Relaxed structures from a DFT study of the gas-phase ligand exchange RuH(O)F3 + SiH4 → RuH2(O)F2 + SiH3F

They can include metastable forms and fragments. Learned potentials proposed many of the starting structures.

The products' complex (3 F, 5 H, 1 O, 1 Ru and 1 Si atoms, singlet), relaxed in ωB97X-D3(BJ):
11
pbc="F F F"
Ru -1.489 0.716 -0.884
F -1.364 -0.441 0.595
F -0.544 1.867 0.25
F 1.221 -0.329 -0.457
H -0.385 1.126 -1.92
O -2.924 1.143 -1.435
Si 1.524 -0.786 1.073
H -0.965 -0.53 -1.68
H 0.885 -2.099 1.297
H 3 -0.917 1.157
H 1.041 0.249 2.004
